First-principles data

- Cd3HgS4 [P-43m]: B3LYP computed smallest direct gap 1.877 eV
- Rb3Al2GaBi3H3 [R3, no. 146], uniaxial [1-100] strain of +3%: evGW@r²SCAN computed smallest direct gap 0.853 eV
- RhAlCl6 [C2, no. 5]: vdW-DF3-opt2 computed smallest direct gap 1.925 eV
- Li2YO6I [R-3, no. 148], at p = 8 GPa: DFT-HSE06 computed smallest direct gap 5.384 eV